Computed values

r2SCAN run on amorphous In-Ga-Zn oxide (In:Ga:Zn = 1:3:2), Ga atom (bonded to 4 O; 2.39 Å from the defect) at interstitial H (charge +1; as a hydroxyl; nearest metals Ga at 2.4 Å, In at 2.5 Å, In at 2.5 Å, Zn at 2.7 Å and Ga at 2.9 Å) (remark: such values missed their lab check; a learned potential made the glass) finished: ⁷¹Ga C_Q = 19.2 MHz, ηQ = 0.53
HSE06 on r2SCAN+rVV10 geometries run on m-phase Hf₀.₅Zr₀.₅O₂ (P21/c) containing calcium at 3.12% and tantalum at 6.25% of all cations, cell and ions relaxed to zero stress, single Zr₁₅Hf₁₄Ta₂CaO₆₄ SQS cell (remark: not checked against measurements) finished: energy relative to the polar orthorhombic Pca2_1 phase = -62.6 meV per formula unit